First-principles data

- ordered Ba$_{0.25}$Sr$_{0.75}$Al$_2$ [P3m1]: r²SCAN Ba 5d partial density of states at the Fermi level per eV per Ba atom 0.45, Sr 4d partial density of states at the Fermi level per eV per Sr atom 0.41, Al 3p partial density of states at the Fermi level per eV per Al atom 0.34
- Zn$_2$CuRh [P4/mmm]: r²SCAN ε″ (interband, 3 eV) 13, ε″ (interband, 5 eV) 9.1
- Au$_2$CoZr$_6$ [P$\bar{6}$2m]: r²SCAN N(E$_F$) including spin-orbit coupling 1.22 per eV per atom
- ordered Sc$_{0.25}$Al$_{0.75}$N [Cm]: r²SCAN CBM effective mass 0.34 m0
- ZrHf$_2$Ca$_3$N$_6$ [C2/m]: r²SCAN ratio of bulk modulus to shear modulus 1.29, compressional wave velocity 7.26 km s⁻¹, shear-wave speed c$_s$ 4.48 km s⁻¹, average acoustic velocity 4.94 km s⁻¹, θ$_{Debye}$ 624 K, theoretical minimum κ$_L$ 1.6 W/(m·K)
- CdMgSi$_2$P$_4$ [I$\bar{4}$]: r²SCAN ab-plane hole mass 0.70 m0, hole effective mass along the c axis 0.55 m0
- Bi$_2$Ti$_5$As$_2$ [Cmce]: r²SCAN Bader partial charge averaged over Ti sites 1.19 e, Bader partial charge averaged over Bi sites -1.26 e, Bader partial charge averaged over As sites -1.72 e
- Li4FeN2 [P-1]: r²SCAN CBM effective mass 1.70 m0
- Ir$_4$La$_3$Ge$_4$ [Immm]: r²SCAN ε$_1$ at 633 nm 3.9, imaginary part of the dielectric constant at a wavelength of 633 nm 17
- InCdSbTe [R3m]: r2SCAN+rVV10 first-order pressure coefficient of the electronic gap 107 meV/GPa, calculated volumetric deformation potential of the energy gap -4.71 eV, calculated volume deformation potential of the minimum direct band gap -4.71 eV, hydrostatic bulk modulus 44.1 GPa
- barium monosilicide [Pnma]: r²SCAN mean Ba Bader volume 30.6 Å3, mean Si Bader volume 31.9 Å3
- Au$_5$Ni$_2$La$_4$ [P2/m]: r²SCAN atomic volume 24 A^3/atom
- Mg2PtGa3 [P63/mmc]: r²SCAN CIE 1976 lightness 85, CIE 1976 a* coordinate -1, b* coordinate in CIELAB colour space 4, colour coordinate C* (CIELAB) 4
- Nb$_9$O$_{25}$As [C2]: r²SCAN atomic volume 14 A^3/atom
- CuPd$_4$Ca$_2$Sb$_3$ [P$\bar{4}$m2]: r²SCAN ε″ (interband, 0.5 eV) 68, ε″ (interband, 0.75 eV) 32, ε″ (interband, 1 eV) 23, ε″ (interband, 1.25 eV) 18, ε″ (interband, 1.5 eV) 17, ε″ (interband, 2 eV) 10
- Ra2CuV2F12 [P1]: HSE06 calculated bandgap 3.4 eV
- Ga$_4$Rh$_4$Ca$_3$ [I$\bar{4}$3m]: r²SCAN dip position in the reflection spectrum 500 nm, R$_{min}$ at the reflectivity dip 43 %
- Pd4Cu3Al2 [P-3m1]: r²SCAN modulus of rigidity (G) 60.0 GPa, Young's modulus E 161 GPa, Poisson ratio 0.34, volumetric mass density 9.25 g/cc, hydrostatic bulk modulus 172 GPa, A$_U$ 2.3
- Ga$_5$Ru$_3$Y$_2$ [Ibam]: r²SCAN mean Y Bader volume 15.4 Å3, mean Ru Bader volume 21.0 Å3, mean Ga Bader volume 16.7 Å3
- Ti3S4 [P63/m]: r²SCAN (remark: metallic, and in good metals electrons carry most of the heat) electronic thermal conductivity from the Wiedemann–Franz law at 300 K 10 W/(m·K), ratio of bulk modulus to shear modulus 1.44, compressional wave velocity 6.70 km s⁻¹, shear-wave speed c$_s$ 4.02 km s⁻¹, average acoustic velocity 4.45 km s⁻¹, θ$_{Debye}$ 497 K, theoretical minimum κ$_L$ 1.2 W/(m·K)
- C$_{10}$H$_{20}$CdN$_{10}$O$_{10}$ [P$\bar{1}$]: r2SCAN+rVV10 Bader partial charge averaged over Cd sites 1.45 e, Bader partial charge averaged over C sites 1.04 e, Bader partial charge averaged over O sites -1.26 e, Bader partial charge averaged over N sites -0.85 e, Bader partial charge averaged over H sites 0.46 e
- C12H24CaCl2N6O7 [C2]: r2SCAN+rVV10 energy offset between the first and second valence bands 0.00 eV
- In$_2$Rh$_3$Ti [P4/mmm]: r²SCAN modulus of rigidity (G) 65.0 GPa, Young's modulus E 174 GPa, Poisson ratio 0.34, volumetric mass density 10.2 g/cc, hydrostatic bulk modulus 178 GPa, A$_U$ 0.78
- Zn$_2$CdK$_3$F$_9$ [P$\bar{3}$m1]: r²SCAN heat of formation -2.8 eV atom⁻¹